{"compound": "Ti3Ga0.25Ge0.75C2", "space_group": "P6_3/mmc", "system": "random solid solution", "method": "r²SCAN", "atomic volume [Å^3/atom]": 12}
{"compound": "Ho6CoTe2", "space_group": "P-62m", "method": "r2SCAN+rVV10", "atomic volume [Å^3/atom]": 25}
{"compound": "Al1.875Dy0.125O3", "space_group": "R-3c", "system": "random alloy", "method": "r²SCAN", "atomic volume [Å^3/atom]": 9}
{"compound": "SrGd1.25Y0.75O4", "space_group": "Pnma", "system": "random solid solution", "method": "r²SCAN", "atomic volume [Å^3/atom]": 15}
{"compound": "Y5Si0.75In2.25", "space_group": "P6_3/mcm", "system": "random solid solution", "method": "r²SCAN", "atomic volume [Å^3/atom]": 28}
{"compound": "Ti0.75Cr0.25Rh3", "space_group": "Pm-3m", "system": "random solid solution", "method": "r²SCAN", "atomic volume [Å^3/atom]": 14}
{"compound": "Ag3Sn0.75Sb0.25", "space_group": "Pmmn", "system": "random solid solution", "method": "r²SCAN", "atomic volume [Å^3/atom]": 19}
{"compound": "UH2Br", "space_group": "R-3m", "method": "r2SCAN+rVV10", "atomic volume [Å^3/atom]": 17}